| Formula | System | Method | Remark | Result |
|---|---|---|---|---|
| loss of one H atom from adsorbed CH2CHCH to the Co(0001) surface, leaving CHCHCH* and H* | - | rev-vdW-DF2 | - | transition-state C–H bond length for the bond being broken 1.65 angstrom; abs(ν_imag) at the TS, rigid slab 811 cm-1; net charge on the adsorbate at the saddle point (Bader partitioning) -0.81 e; change in forward activation energy on including zero-point energy -0.13 eV |
| the reaction CH3C(O)CHCCHC* → CH2C(O)CHCCHC* + H* on Ru(0001) | - | rev-vdW-DF2 | - | transition-state C–H bond length for the bond being broken 1.50 angstrom; abs(ν_imag) at the TS, rigid slab 967 cm-1; net charge on the adsorbate at the saddle point (Bader partitioning) -1.32 e; change in forward activation energy on including zero-point energy -0.15 eV |
| C6H6* + O* → cyclo[CCHCHCHCHCH]* + OH* on the Mo(111) surface | - | rev-vdW-DF2 | - | transition-state C–H bond length for the bond being broken 1.44 angstrom; transition-state H–O distance for the bond being formed 1.22 angstrom; abs(ν_imag) at the TS, rigid slab 1286 cm-1; net charge on the adsorbate at the saddle point (Bader partitioning) -1.83 e; change in forward activation energy on including zero-point energy -0.11 eV |
| surface reaction CH2CH(CH2)O(ads) + O(ads) → CH2CH(CH)O(ads) + OH(ads) on Ir(211) | - | rev-vdW-DF2 | - | transition-state C–H bond length for the bond being broken 1.53 angstrom; transition-state H–O distance for the bond being formed 1.21 angstrom; abs(ν_imag) at the TS, rigid slab 1626 cm-1; net charge on the adsorbate at the saddle point (Bader partitioning) -1.16 e; change in forward activation energy on including zero-point energy -0.17 eV |
| reaction Rh(EtCp)* + O* → Rh(cyclo[C(CHCH3)CHCHCHCH])* + OH* on Rh(111) | - | rev-vdW-DF2 | the barrier may be too low, as DFT didn't follow the whole path | transition-state C–H bond length for the bond being broken 1.53 angstrom; transition-state H–O distance for the bond being formed 1.10 angstrom; abs(ν_imag) at the TS, rigid slab 626 cm-1; net charge on the adsorbate at the saddle point (Bader partitioning) -0.33 e; change in forward activation energy on including zero-point energy -0.15 eV |
| the reaction CH3CCH* → CH3CC* + H* on Si-terminated TaSi2(10-12) | - | rev-vdW-DF2 | the surface itself rearranges | transition-state C–H bond length for the bond being broken 1.63 angstrom; abs(ν_imag) at the TS, rigid slab 969 cm-1; net charge on the adsorbate at the saddle point (Bader partitioning) -1.43 e; change in forward activation energy on including zero-point energy -0.17 eV |
| conversion of CH* + O* to OH* + C* on the Ni(111) slab | - | rev-vdW-DF2 | - | transition-state C–H bond length for the bond being broken 1.40 angstrom; transition-state H–O distance for the bond being formed 1.28 angstrom; abs(ν_imag) at the TS, rigid slab 1691 cm-1; net charge on the adsorbate at the saddle point (Bader partitioning) -1.12 e; change in forward activation energy on including zero-point energy -0.14 eV |
| reaction Cu(dmap)2* → Cu(CH3N(CH3)CH2CH(CH2)O)(dmap)* + H* on Al-terminated θ-CuAl2(001) precovered with 21.9 Cu per nm² | 1.83 nm² cell, dmap: 1-dimethylamino-2-propoxide | rev-vdW-DF2 | the layer has a lower arrangement that the search missed; the barrier may be far too high, as the path may not begin at the reactant's lowest pose; the surface itself rearranges; the layer rearranges into a lower form than its reference; the layer is metastable | transition-state C–H bond length for the bond being broken 1.76 angstrom; abs(ν_imag) at the TS, rigid slab 836 cm-1; net charge on the adsorbate at the saddle point (Bader partitioning) -0.60 e; change in forward activation energy on including zero-point energy -0.20 eV |
| surface reaction CHCHCHO(ads) + O(ads) → CHCHCO(ads) + OH(ads) on Cu(111) | - | rev-vdW-DF2 | - | transition-state C–H bond length for the bond being broken 1.38 angstrom; transition-state H–O distance for the bond being formed 1.31 angstrom; abs(ν_imag) at the TS, rigid slab 1511 cm-1; net charge on the adsorbate at the saddle point (Bader partitioning) -1.53 e; change in forward activation energy on including zero-point energy -0.17 eV |
| the reaction Ni(CH2CHCH2)(Cp)* → Ni(CH2CHCH)(Cp)* + H* on Si-terminated NiSi2(111) | - | rev-vdW-DF2 | - | transition-state C–H bond length for the bond being broken 1.64 angstrom; abs(ν_imag) at the TS, rigid slab 764 cm-1; net charge on the adsorbate at the saddle point (Bader partitioning) -1.02 e; change in forward activation energy on including zero-point energy -0.17 eV |